Computed values

CsAgTe (#194) by LAK => formation energy per atom -0.8 eV/atom
ZnP (#2) by PET-OMat-S (machine-learned potential) => formation energy per atom -0.2 eV/atom
ZrAuGe<sub>2</sub> (#129) by SevenNet-l3i5 (machine-learned potential) => formation energy per atom -0.5 eV/atom
SnPbTe<sub>2</sub> (#166) by PET-OMat-S (machine-learned potential) => formation energy per atom -0.4 eV/atom
Mo<sub>2</sub>SiP (#31) by PBEsol => formation energy per atom -0.5 eV/atom
Ca6SnS8 (Fm-3m) by PBEsol+D3 (remark: doubtful: it includes the strain energy of another functional's geometry) => formation energy per atom -2.0 eV/atom
TaRh (#51) by PBEsol+SOC => formation energy per atom -0.5 eV/atom
ordered W<sub>1.5</sub>Mo<sub>0.5</sub>SiC<sub>3</sub> (#156) by PBEsol => formation energy per atom 0.4 eV/atom